Calculated properties

Ga₂Al₄As₃Sb₃ (space group No. 8) / PET-OMAD-S (machine-learned potential) (remark: without LO-TO splitting) / highest-frequency Γ mode without LO–TO splitting 353 cm⁻¹
PdAuSn₂ intermetallic (space group No. 164), +2% axial strain in the [0001] direction / PBEsol / average transverse strain -0.699 %
indium gallium sulfide In₃GaS₆ (space group No. 146), (0001) plane strained biaxially by +1.5% / revTPSS / m_e* 0.07 m0
InAlAsN (space group No. 25) / PET-OMAD-S (machine-learned potential) (remark: doubtful: it relaxed to a cell whose proportions differ from the given one's by over 8%) / mean atomic volume 18.2 Å³ per atom